DFT results

[DFT-PBE] Pt5P2 (C2/c): compression modulus = 155 GPa